Simulation summary

According to rVV10, C5H6O2 (P21/c) (at 3 GPa) (remark: without LO-TO splitting) has a top zone-centre optical mode of 3164 cm⁻¹.

According to PET-OMat-S (machine-learned potential), Nb6FeAl2 (P-62m) (remark: without LO-TO splitting) has a top zone-centre optical mode of 356 cm⁻¹.

According to MACE-MPA-0 (machine-learned potential), the hafnium cobalt germanide HfCo4Ge6 (I-42m) (remark: without LO-TO splitting) has a top zone-centre optical mode of 294 cm⁻¹.

According to PET-OMat-S (machine-learned potential), CrCo4Ga3 (P4/mmm) (remark: without LO-TO splitting) has a top zone-centre optical mode of 256 cm⁻¹.

At the BEEF-vdW level, KHBr2 (R-3m) (remark: without LO-TO splitting) shows a top zone-centre optical mode of 684 cm⁻¹.

According to PET-OMat-S (machine-learned potential), the Fe-Co-Pt-Ni compound Fe6CoPtNi4 (Amm2) (remark: without LO-TO splitting) has a top zone-centre optical mode of 288 cm⁻¹.

At the optPBE-vdW level, the sodium scandium silver chloride NaScAg2Cl6 (R3) (remark: doubtful; without LO-TO splitting) shows a top zone-centre optical mode of 277 cm⁻¹.

According to MEAM (force field), TiNi2 (Immm) (remark: doubtful: it relaxed to a cell whose proportions differ from the given one's by over 8%; without LO-TO splitting) has a top zone-centre optical mode of 277 cm⁻¹.

According to MACE-MPA-0 (machine-learned potential), AgCuPS4 (I-4) (remark: without LO-TO splitting) has a top zone-centre optical mode of 421 cm⁻¹.

According to SevenNet-l3i5 (machine-learned potential), AgCuFe2O4 (P-6m2) (remark: without LO-TO splitting) has a top zone-centre optical mode of 653 cm⁻¹.

At the PET-OMAD-S+D3(BJ) (machine-learned potential) level, C2H7N3O2 (P-1) (at 2 GPa) (remark: without LO-TO splitting) shows a top zone-centre optical mode of 3131 cm⁻¹.

At the PET-OMat-S (machine-learned potential) level, YPd2Al3 (P6/mmm) (remark: without LO-TO splitting) shows a top zone-centre optical mode of 437 cm⁻¹.